Within r²SCAN, MgPtPuO6 (P-31c) is found to have a magnesium electric field gradient (V<sub>zz</sub>) of 0.008 ×10²¹ V/m², a Mg-site field-gradient asymmetry parameter of 0.00, an unsigned quadrupole coupling constant (QCC) of Mg of 0.039 MHz, a highest ν<sub>NQR</sub>(Mg) of 0.012 MHz, an oxygen electric field gradient (V<sub>zz</sub>) of 10.6 ×10²¹ V/m² and an O-site field-gradient asymmetry parameter of 0.72. Within r²SCAN, Sc<sub>7</sub>PS<sub>5</sub> (Cmcm) is found to have a phosphorus electric field gradient (V<sub>zz</sub>) of 3.99 ×10²¹ V/m² and a P-site field-gradient asymmetry parameter of 0.58. Within r2SCAN+rVV10, MgSnTe2 (P3m1) is found to have a magnesium electric field gradient (V<sub>zz</sub>) of 0.169 ×10²¹ V/m², a Mg-site field-gradient asymmetry parameter of 0.00, an unsigned quadrupole coupling constant (QCC) of Mg of 0.815 MHz, a highest ν<sub>NQR</sub>(Mg) of 0.244 MHz, a tin electric field gradient (V<sub>zz</sub>) of -2.59 ×10²¹ V/m² and a Sn-site field-gradient asymmetry parameter of 0.00. Within r²SCAN, Pd<sub>5</sub>SbSe (P4/mmm) is found to have an antimony electric field gradient (V<sub>zz</sub>) of -2.26 ×10²¹ V/m², a Sb-site field-gradient asymmetry parameter of 0.00, an unsigned quadrupole coupling constant (QCC) of Sb of 29.7 MHz, a highest ν<sub>NQR</sub>(Sb) of 8.91 MHz, a selenium electric field gradient (V<sub>zz</sub>) of 9.02 ×10²¹ V/m² and a Se-site field-gradient asymmetry parameter of 0.00. RbCeAlS<sub>4</sub> (P2<sub>1</sub>/m) was studied in r2SCAN+rVV10, where its rubidium electric field gradient (V<sub>zz</sub>) equals 2.60 ×10²¹ V/m², its Rb-site field-gradient asymmetry parameter equals 0.73, its unsigned quadrupole coupling constant (QCC) of Rb equals 8.40 MHz, its highest ν<sub>NQR</sub>(Rb) equals 4.56 MHz, its aluminum electric field gradient (V<sub>zz</sub>) equals -1.27 ×10²¹ V/m² and its Al-site field-gradient asymmetry parameter equals 0.69. Within r²SCAN, Fr3Na(O2)4 (I-42m) is found to have a sodium electric field gradient (V<sub>zz</sub>) of -0.69 ×10²¹ V/m², a Na-site field-gradient asymmetry parameter of 0.06, an unsigned quadrupole coupling constant (QCC) of Na of 1.74 MHz and a highest ν<sub>NQR</sub>(Na) of 0.870 MHz. Ba<sub>8</sub>RhPd<sub>5</sub> (I-4) was studied in r²SCAN, where its rhodium electric field gradient (V<sub>zz</sub>) equals -4.59 ×10²¹ V/m² and its Rh-site field-gradient asymmetry parameter equals 0.00. CsNaTcF6 (P-31c) was studied in r²SCAN, where its cesium electric field gradient (V<sub>zz</sub>) equals -8.22 ×10²¹ V/m², its Cs-site field-gradient asymmetry parameter equals 0.00, its unsigned quadrupole coupling constant (QCC) of Cs equals 0.682 MHz, its highest ν<sub>NQR</sub>(Cs) equals 0.146 MHz, its sodium electric field gradient (V<sub>zz</sub>) equals 0.66 ×10²¹ V/m² and its Na-site field-gradient asymmetry parameter equals 0.00. Mo<sub>2</sub>Ir<sub>2</sub>PtB<sub>5</sub> (Imm2) was studied in r²SCAN, where its molybdenum electric field gradient (V<sub>zz</sub>) equals 3.74 ×10²¹ V/m², its Mo-site field-gradient asymmetry parameter equals 0.51, its unsigned quadrupole coupling constant (QCC) of Mo equals 1.99 MHz and its highest ν<sub>NQR</sub>(Mo) equals 0.569 MHz. FeNiSi (Pnma) was studied in r²SCAN, where its silicon electric field gradient (V<sub>zz</sub>) equals 1.78 ×10²¹ V/m² and its Si-site field-gradient asymmetry parameter equals 0.02. zirconium silicon sulfide (P4/nmm) was studied in r²SCAN, where its zirconium electric field gradient (V<sub>zz</sub>) equals 0.09 ×10²¹ V/m², its Zr-site field-gradient asymmetry parameter equals 0.00, its unsigned quadrupole coupling constant (QCC) of Zr equals 0.391 MHz, its highest ν<sub>NQR</sub>(Zr) equals 0.117 MHz, its silicon electric field gradient (V<sub>zz</sub>) equals -4.53 ×10²¹ V/m² and its Si-site field-gradient asymmetry parameter equals 0.00. Within r²SCAN, Mg2MnAu9 (P4/mmm) is found to have a magnesium electric field gradient (V<sub>zz</sub>) of -0.01 ×10²¹ V/m². Within r²SCAN, CaCoOS (P6<sub>3</sub>mc) is found to have a calcium electric field gradient (V<sub>zz</sub>) of 4.49 ×10²¹ V/m², a Ca-site field-gradient asymmetry parameter of 0.02, an unsigned quadrupole coupling constant (QCC) of Ca of 4.43 MHz, a highest ν<sub>NQR</sub>(Ca) of 0.949 MHz, a cobalt electric field gradient (V<sub>zz</sub>) of 3.15 ×10²¹ V/m² and a Co-site field-gradient asymmetry parameter of 0.37. MnPd<sub>3</sub>Pt (Cmcm) was studied in r²SCAN, where its manganese electric field gradient (V<sub>zz</sub>) equals 2.10 ×10²¹ V/m², its Mn-site field-gradient asymmetry parameter equals 0.04, its unsigned quadrupole coupling constant (QCC) of Mn equals 16.8 MHz and its highest ν<sub>NQR</sub>(Mn) equals 5.02 MHz. LaNbN<sub>2</sub> (Pnma) was studied in r²SCAN, where its lanthanum electric field gradient (V<sub>zz</sub>) equals -9.48 ×10²¹ V/m², its La-site field-gradient asymmetry parameter equals 0.40, its unsigned quadrupole coupling constant (QCC) of La equals 47.2 MHz, its highest ν<sub>NQR</sub>(La) equals 9.95 MHz, its niobium electric field gradient (V<sub>zz</sub>) equals 4.71 ×10²¹ V/m² and its Nb-site field-gradient asymmetry parameter equals 0.49. LaTaNbRu<sub>2</sub> (I-4m2) was studied in r²SCAN, where its ruthenium electric field gradient (V<sub>zz</sub>) equals -9.71 ×10²¹ V/m², its Ru-site field-gradient asymmetry parameter equals 0.09, its unsigned quadrupole coupling constant (QCC) of Ru equals 108 MHz and its highest ν<sub>NQR</sub>(Ru) equals 32.4 MHz. Within r2SCAN+U+rVV10, Rb<sub>2</sub>AgCrCl<sub>6</sub> (Fm-3m) is found to have a rubidium electric field gradient (V<sub>zz</sub>) of 0.00 ×10²¹ V/m², a silver electric field gradient (V<sub>zz</sub>) of 0.017 ×10²¹ V/m², an Ag-site field-gradient asymmetry parameter of 0.00, a chromium electric field gradient (V<sub>zz</sub>) of 0.00 ×10²¹ V/m², a chlorine electric field gradient (V<sub>zz</sub>) of 14.4 ×10²¹ V/m² and a Cl-site field-gradient asymmetry parameter of 0.00. Within r²SCAN, Sc<sub>3</sub>MnPd<sub>12</sub> (P4/mmm) is found to have a manganese electric field gradient (V<sub>zz</sub>) of -0.12 ×10²¹ V/m², a Mn-site field-gradient asymmetry parameter of 0.00, an unsigned quadrupole coupling constant (QCC) of Mn of 0.926 MHz and a highest ν<sub>NQR</sub>(Mn) of 0.278 MHz. Zr2Pt9Sb (P4/mmm) was studied in r²SCAN, where its zirconium electric field gradient (V<sub>zz</sub>) equals -0.49 ×10²¹ V/m², its Zr-site field-gradient asymmetry parameter equals 0.00, its unsigned quadrupole coupling constant (QCC) of Zr equals 2.09 MHz, its highest ν<sub>NQR</sub>(Zr) equals 0.628 MHz, its antimony electric field gradient (V<sub>zz</sub>) equals 6.04 ×10²¹ V/m² and its Sb-site field-gradient asymmetry parameter equals 0.00. Within r2SCAN+U+rVV10, ordered VBr<sub>1.5</sub>Cl<sub>0.5</sub> (C2/m) is found to have a chlorine electric field gradient (V<sub>zz</sub>) of -3.02 ×10²¹ V/m², a Cl-site field-gradient asymmetry parameter of 0.48, an unsigned quadrupole coupling constant (QCC) of Cl of 5.96 MHz and a highest ν<sub>NQR</sub>(Cl) of 3.09 MHz. Within r²SCAN, TaSiAs (P4/nmm) is found to have a tantalum electric field gradient (V<sub>zz</sub>) of -14.4 ×10²¹ V/m², a Ta-site field-gradient asymmetry parameter of 0.00, an unsigned quadrupole coupling constant (QCC) of Ta of 1102 MHz, a highest ν<sub>NQR</sub>(Ta) of 236 MHz, a silicon electric field gradient (V<sub>zz</sub>) of -4.32 ×10²¹ V/m² and a Si-site field-gradient asymmetry parameter of 0.00. Within r2SCAN+U, ScWMoO6 (P-31c) is found to have a scandium electric field gradient (V<sub>zz</sub>) of 2.24 ×10²¹ V/m², a Sc-site field-gradient asymmetry parameter of 0.00, an unsigned quadrupole coupling constant (QCC) of Sc of 11.9 MHz, a highest ν<sub>NQR</sub>(Sc) of 2.56 MHz, a tungsten electric field gradient (V<sub>zz</sub>) of 7.70 ×10²¹ V/m² and a W-site field-gradient asymmetry parameter of 0.00. Sc<sub>3</sub>Pd<sub>2</sub>CuIn<sub>3</sub> (P-62m) was studied in r²SCAN, where its indium electric field gradient (V<sub>zz</sub>) equals 9.08 ×10²¹ V/m², its In-site field-gradient asymmetry parameter equals 0.86, its unsigned quadrupole coupling constant (QCC) of In equals 169 MHz and its highest ν<sub>NQR</sub>(In) equals 26.4 MHz. Within r²SCAN, La<sub>3</sub>Ni<sub>2</sub>RhPt<sub>6</sub> (R-3m) is found to have a nickel electric field gradient (V<sub>zz</sub>) of 1.42 ×10²¹ V/m², a Ni-site field-gradient asymmetry parameter of 0.00, an unsigned quadrupole coupling constant (QCC) of Ni of 5.58 MHz, a highest ν<sub>NQR</sub>(Ni) of 2.79 MHz, a rhodium electric field gradient (V<sub>zz</sub>) of -9.79 ×10²¹ V/m² and a Rh-site field-gradient asymmetry parameter of 0.00.